First-principles data

Q: What does PBEsol ΔSCF on r2SCAN+rVV10 geometries give for an F atom (bonded to Hf of the surface) of reacted hexafluorobutadiene (split into C4F5 (on Hf and O) and F (on Hf)) on clean (-111) face of HfO2 in the monoclinic phase (coverage = 0.76/nm2) (remark: not checked against measurements; other products may be lower)?
A: The ΔBE F 1s vs. gaseous C4F6 reference (F bonded to C, r(F–C) 1.35 Å) is -4.89 eV.

Q: What does PBEsol ΔSCF on r2SCAN geometries give for the La_Ca–O_F pair in cubic CaF2 (calcium fluoride) in Fm-3m, cubic (charge 0, atom: F with 3 Ca at 2.38 to 2.39 Å and 1 La at 2.45 Å, 2.5 Å from the defect) (remark: such values missed their lab check, which had only other elements)?
A: The F 1s core-level shift relative to the perfect crystal is 0.25 eV.